crystal, space group, system, functional, remark, result
Hf2Pt2AlSb, Fdd2, "neutral Hf vacancy, 24-atom cell", r2SCAN+rVV10, "doubtful: the moment doesn't fit the electron count, so bands are partly filled on this k-mesh", calculated widest band gap in the vicinity of the Fermi level 0.827 eV; calculated gap between the highest occupied and lowest unoccupied levels 0.000 eV
NaLiSn2Br6, R3, "neutral Na-on-Sn antisite (site 1 of 2), 30-atom cell", LDA, -, calculated widest band gap in the vicinity of the Fermi level 2.217 eV; calculated gap between the highest occupied and lowest unoccupied levels 0.000 eV
YSc4AlN6 (yttrium scandium aluminum nitride), "Pmmm, orthorhombic", "Mg substituting for Sc (site 2 of 2), substitution level 1/8", HSE06, -, calculated widest band gap in the vicinity of the Fermi level 1.347 eV; calculated gap between the highest occupied and lowest unoccupied levels 0.000 eV
ScAlO3 perovskite, -, "Mn substituting for Al, substitution level 1/8", RS-DDH, -, calculated widest band gap in the vicinity of the Fermi level 3.955 eV; calculated gap between the highest occupied and lowest unoccupied levels 3.955 eV; net spin magnetization integrated over the cell 4 μB; largest local magnetic moment (spin contribution) 3.425 μB
ordered Cd0.375Zn0.625Te, "R3m, rhombohedral", "neutral Te vacancy (site 1 of 8), supercell size: 48 atoms", HSE06, -, calculated widest band gap in the vicinity of the Fermi level 1.706 eV; calculated gap between the highest occupied and lowest unoccupied levels 1.706 eV
ordered Sr0.5Ca0.5SO4, "P-3m1, trigonal", "Cl substituting for O (1-fold site), substitution level 1/24", PBE0, doubtful, calculated widest band gap in the vicinity of the Fermi level 3.154 eV
SiTe2, -, nanosheet, TM, -, calculated widest band gap in the vicinity of the Fermi level 1.645 eV; calculated gap between the highest occupied and lowest unoccupied levels 1.645 eV
In4Ga2P5As, Pm, "neutral Ga-on-In antisite (site 2 of 4), 24-atom cell", HSE06, -, calculated widest band gap in the vicinity of the Fermi level 1.244 eV; calculated gap between the highest occupied and lowest unoccupied levels 1.244 eV
Na2ThF6 (sodium thorium fluoride), "P-31m, trigonal", -, HSE06, -, calculated widest band gap in the vicinity of the Fermi level 9.052 eV; calculated gap between the highest occupied and lowest unoccupied levels 9.052 eV
AgInSnTe4, I-4, "Pb substituting for Sn, 1 in 5", B3PW91, -, calculated widest band gap in the vicinity of the Fermi level 1.353 eV; calculated gap between the highest occupied and lowest unoccupied levels 1.353 eV
Sr2Bi2O5 (strontium bismuth oxide), "P21/c, monoclinic", -, HSE06, -, calculated widest band gap in the vicinity of the Fermi level 3.094 eV; calculated gap between the highest occupied and lowest unoccupied levels 3.094 eV
KYIn2Cl6 (potassium yttrium indium chloride), "R3, rhombohedral", -, BEEF-vdW, -, calculated widest band gap in the vicinity of the Fermi level 3.954 eV; calculated gap between the highest occupied and lowest unoccupied levels 3.954 eV